Computed values

Formula & Space group & System & Theory & Remark & Result \\
\hline
LiMgInO3 & Imm2, orthorhombic & - & HSE06 & - & calculated Eg (direct) 4.59 eV \\
CsDyZnTe3 & Cmcm, orthorhombic & - & r2SCAN+rVV10 & - & mean linear thermal expansion coefficient at room temperature within the full quasi-harmonic approximation (r2SCAN) 22.3 ppm/K; percentage of the positive CTE contribution offset by negative-Grüneisen modes at room temperature (r2SCAN) 0.00 %; adiabatic temperature rise per unit pressure at room temperature from dispersion-corrected r2SCAN 15.51 K/GPa \\
BaBi2O6 & P-31m & - & r2SCANh & - & atomic volume 17 A^3/atom \\
GaSn2Bi & I-42d, tetragonal & - & r2SCAN+rVV10 & - & width of the spectral range with hyperbolic behavior 0.00 eV; chroma in the L*a*b* color space 5; perceptual lightness L* 73; redness (a*) -1; b* (yellowness/blueness) -5; minimum plasma frequency over polarization directions 1.53 eV \\
Lu2CuO4 & I4/mmm, tetragonal & - & r2SCAN+U & - & mass density 9.65 g cm⁻³; energy relative to competing phases 84 meV atom⁻¹ \\
Re2N & P63/mmc, hexagonal & gap: HSE06, wavelength: 365, period: 100, width: 30, height: 220 & Meep, on r2SCAN & - & wire-grid polarizer transmittance at 365 nm 47 % \\
NdPdBi & F-43m & - & HSE06 & 4f levels left out & calculated Eg (direct) 0.66 eV \\
MoB & I41/amd, tetragonal & (114) slab & r²SCAN & - & surface energy σ 3.1 J/m² \\
BaNb4O10 & P1, triclinic & - & r²SCAN & without scattering by electrons & r2SCAN-BTE κl ∥ a at room temperature 5.90 W/m-K; lattice thermal conductivity along the b axis at room temperature (BTE, r2SCAN) 5.71 W/m-K; lattice thermal conductivity along the c axis at room temperature (BTE, r2SCAN) 3.39 W/m-K; average lattice thermal conductivity κL at room temperature without isotope scattering (Boltzmann transport equation, r2SCAN) 5.04 W/m-K; r2SCAN Boltzmann-transport lattice thermal conductivity κl along the best-conducting direction at room temperature 7.37 W/m-K \\
FeCo4 & I4/m, tetragonal & - & phonons alone in PBEsol, with the spins held in order, at 300 K & - & electron MFP for e-ph scattering ℓe-ph(300 K) 43.6 nm; phonon contribution to the electrical resistivity at room temperature 3.44 μΩ cm \\
Nd4ZnSe3 & I4/mmm & - & r²SCAN & - & ΔEf -1.7 eV/atom \\
BaMn2O(PO4)2 & C2, monoclinic & - & Boltzmann equation in r2SCAN+U & without scattering by spins & lattice thermal conductivity anisotropy κ_max/κ_min at room temperature (r2SCAN+U, BTE) 3.61; lattice thermal conductivity along the least conductive direction at room temperature (BTE, r2SCAN+U) 1.16 W/m-K; average lattice thermal conductivity at room temperature from the Boltzmann transport equation with r2SCAN+U 2.69 W/m-K; mean phonon thermal conductivity κph at room temperature and 50 nm grain size calculated using r2SCAN with a Hubbard U correction 1.9 W/m-K \\
ilmenite-type MnGeO3 & - & - & r2SCAN+U & - & calculated Eg (direct) 2.68 eV; calculated Eg^SOC 2.58 eV \\
SiSe & Cmc21, orthorhombic & - & evGW0 & - & calculated band-gap energy 1.4 eV \\
Y6AlSi2 & Immm & - & r²SCAN & - & mass density 4.36 g cm⁻³; energy relative to competing phases 7 meV atom⁻¹; cohesion energy 4.77 eV/atom; density of states at the Fermi level 0.61 per eV per atom \\
Na2Ni3(PO4)2(OH)2 & C2/m, monoclinic & - & r2SCAN+U & - & atomic volume 10 A^3/atom \\